{"formula": "Ge on Mo's site in free-standing monolayer 2H-MoS2", "xc": "HSE06", "remark": "a lower bound, as the guest's own compounds aren't counted; not checked against measurements", "ΔE_f, neutral charge state, Mo-rich, Ge supplied by diamond-cubic Ge [eV]": 5.69, "ΔE_f, neutral charge state, S-rich, Ge supplied by diamond-cubic Ge [eV]": 2.77}
{"formula": "Al_ad on free-standing ML 2H-WSe2", "xc": "HSE06", "remark": "not checked against measurements", "formation energy of the neutral defect relative to bulk fcc Al [eV]": 2.71}
{"formula": "vacancy–adatom pair (V_W with an adjacent H adatom) in isolated single-layer 2H-WS2", "xc": "rev-vdW-DF2", "remark": "a lower bound, as the guest's own compounds aren't counted; not checked against measurements", "formation energy of the neutral defect under W-rich conditions, with μ_H referenced to H2 gas [eV]": 6.11, "formation energy of the neutral defect under S-rich conditions, with μ_H referenced to H2 gas [eV]": 3.62}